Within DFT-r2SCAN, β-MnGa2S4 is found to have a formation energy per atom of -0.91 eV/atom.

Within DFT-PBE, cubic Laves phase YAl2 is found to have a formation energy per atom of -0.54 eV/atom. When it is measured, the formation enthalpy is -151 kJ/mol, or -0.523 eV/atom (298 K).

Within r2SCAN+rVV10, Fe2BeSi2 (space group P4/mmm) is found to have a formation energy per atom of -0.13 eV/atom.

MgV2O3 (space group P-3m1) was studied in r2SCAN+rVV10, where its formation energy per atom equals -2.51 eV/atom.

Mn3CrO6 (space group Ia-3) was studied in DFT-HSE06, where its formation energy per atom equals -2.04 eV/atom.

Within r2SCAN+D4, Pt4SeS3 (space group P-4m2) is found to have a formation energy per atom of -0.49 eV/atom.

TlC4N3 (space group P-1) was studied in DFT-r2SCAN, where its formation energy per atom equals 0.39 eV/atom.

Within r2SCAN+D4, (CO2)(Cl2) (space group R-3m) is found to have a formation energy per atom of -0.87 eV/atom.

Within DFT-PBEsol, KCr4S8 (space group P-6m2) is found to have a formation energy per atom of -0.85 eV/atom.

Within r2SCAN+U, SrFe2O4 (space group Pmna) is found to have a formation energy per atom of -2.07 eV/atom.

Cu4Au3 (space group R-3m) was studied in DFT-r2SCAN, where its formation energy per atom equals 0.10 eV/atom.

NaInS2 (space group R-3m) was studied in r2SCANh, where its formation energy per atom equals -1.13 eV/atom.

Within DFT-r2SCAN, LiNdPb6 (space group P4mm) is found to have a formation energy per atom of -0.30 eV/atom.

Within DFT-r2SCAN, TcCo2RuP2 (space group Pmn21) is found to have a formation energy per atom of -0.51 eV/atom.

Within DFT-r2SCAN, Hf7Ge3O20 (space group P1) is found to have a formation energy per atom of -3.13 eV/atom.

Within DFT-r2SCAN, Y3Mg3Al2Si (space group P-6) is found to have a formation energy per atom of -0.43 eV/atom.

ZrS2 (space group P6_3mc) was studied in r2SCAN+rVV10, where its formation energy per atom equals -1.79 eV/atom. As measured, ZrS2 (α, P-3m1) has a formation enthalpy of -577.39 kJ/mol (298 K).

Ba2PI (space group R-3m) was studied in r2SCAN+rVV10, where its formation energy per atom equals -1.71 eV/atom.

SrLaNiO4 (space group I4mm) was studied in DFT-r2SCAN, where its formation energy per atom equals -2.65 eV/atom.

RbKVO3 (space group Cmcm) was studied in DFT-r2SCAN, where its formation energy per atom equals -2.28 eV/atom.

Y5Pt3 (space group P6_3/mcm) was studied in DFT-r2SCAN, where its formation energy per atom equals -1.05 eV/atom.

Within DFT-r2SCAN, Rb2ZnGeTe4 (space group C2) is found to have a formation energy per atom of -0.71 eV/atom.

LiCu(CN)2 (space group R-3m) was studied in DFT-r2SCAN, where its formation energy per atom equals -0.06 eV/atom.

Within rev-vdW-DF2, TlCuHg2O4 (space group I4/m) is found to have a formation energy per atom of -0.42 eV/atom.